DFT results

Interstitial copper atom at a 90° Shockley partial dislocation in germanium (Fd-3m, #227) (Burgers vector 1/6⟨112⟩, line along ⟨110⟩, glide plane (111), core structure: glide set, with the single-period reconstruction, one defect per 16.1 Å of line) was studied in r2SCAN (remark: this method missed its lab check in Si; the clean core has a lower form, which was corrected for), where its binding energy to the dislocation (positive if they attract, Fermi level at mid-gap, charge -1 at the core and +1 in the bulk) equals 0.81 eV and its binding energy to the dislocation (positive if they attract, charge +1) equals 0.48 eV.
Within RPBE, the vacancy-O pair (V<sub>Zr</sub>–O<sub>i</sub>) in zirconium monosilicide (Cmcm, #63) (remark: not checked against measurements) is found to have a formation energy relative to that of O's most stable site (extreme Zr-rich limit, where a native defect costs no energy) of 5.89 eV, a formation energy relative to that of O's most stable site (extreme Si-rich limit, where a native defect costs no energy) of 0.34 eV and a formation energy relative to that of O's most stable site (chemical potentials midway between their two extremes) of 2.38 eV.
Fe on Nb's site in NbSi2 (P6222) was studied in optB86b-vdW on r2SCAN geometries, where its magnetic moment of Fe equals 0 μB.
Within r2SCAN + transition-state theory, interstitial H in amorphous In-Ga-Sn oxide (In:Ga:Sn = 4:1:1) (155-atom sample no. 3) (remark: a learned potential made the glass; not checked against measurements) is found to have a ratio of the proton's diffusivity to the deuteron's (at 100 °C) of 1.3, a ratio of the proton's diffusivity to the deuteron's (at 200 °C) of 1.3, a ratio of the proton's diffusivity to the deuteron's (at 300 °C) of 1.4 and a ratio of the proton's diffusivity to the deuteron's (at 400 °C) of 1.4.
Vacancy-assisted Fe migration in Ti<sub>2</sub>AlN (P6<sub>3</sub>/mmc, #194) (occupying the Al lattice site, associated with a missing Al atom) was studied in r2SCAN (remark: this method missed its lab check), where its activation energy of diffusion at a fixed vacancy concentration equals 0.85 eV.
Within RPBE//rev-vdW-DF2, the SiHI<sub>2</sub>–H bond-breaking step SiH<sub>2</sub>I<sub>2</sub>* → SiHI<sub>2</sub>* + H* on Si-terminated NiSi<sub>2</sub>(111) with 7.8 CO nm⁻² preadsorbed (lateral cell area: 1.15 nm²) (remark: the layer has a lower arrangement that the search missed; the surface itself rearranges; counts from the reactant's rearranged layer; the top may be too high, as its layer is in a higher form than the reactant's; the layer is metastable) is found to have an energy of the transition state relative to the gas-phase reactant of 1.37 eV.
Within r2SCAN, Ga substituting for Hf near the a-HfO<sub>2</sub>/a-InGa<sub>3</sub>Zn<sub>2</sub>O<sub>8</sub> interface (1.5 Å into the amorphous HfO2 from interface 2, at a site bonded to 6 O, Fermi level at the VBM of amorphous InGa3Zn2O8, against α-Ga and hcp Hf) (remark: one site in one model; includes a wider rearrangement of the stack; not checked against measurements) is found to have a formation energy (charge 0) of 7.02 eV.
One Kr atom in a-Si:H (10% H, H<sub>12</sub>Si<sub>108</sub> cell) (at one cell's bottleneck, in a ring of 11 Si atoms, centred 1.74 Å from the nearest atom of the undisturbed glass, closest contact Kr to H 2.46 Å, at the transition state) was studied in r2SCAN+rVV10 (remark: a learned potential made the glass; bonds of the glass change), where its Bader charge of Kr equals -0.06 e, its largest displacement of an atom of the glass equals 2.13 Å and its strain energy of the glass equals 2.75 eV.